DFT results

r2SCAN meta-GGA run on Tl3VO4 [Pmc2_1, orthorhombic], spin polarisation off finished: energy of formation = -1.68 eV per atom
r²SCAN+D4 run on PNH3Cl3 [Cm, monoclinic] finished: energy of formation = -0.65 eV per atom
HSE06 hybrid DFT run on MgSiN2 [R-3m, rhombohedral] finished: theoretical band gap = 5.79 eV [measured: MgSiN2 (Pna21): band gap = 5.6 eV (X-ray emission and absorption)]
r2SCAN meta-GGA run on LiCu2VO4 [Pmn2_1, orthorhombic] finished: electronic permittivity by r2SCAN = 7.45
DFT (PBE) run on GdMoO4 [P2/c, monoclinic] finished: net moment = 1.00 μB per atom
r²SCAN+rVV10 run on VCl3 [R-3, rhombohedral] (remark: the magnetic order is undecided) finished: largest atomic moment = 1.72 μB, magnetisation = 0.26 T, lead of parallel spins over the best other order = 1 meV per magnetic atom
r2SCAN meta-GGA run on Li2CdSn [Fm-3m, cubic] finished: volume = 18.6 Å³ per atom
r2SCAN meta-GGA run on HgCdSe2 [P3221] finished: energy of formation = -0.47 eV per atom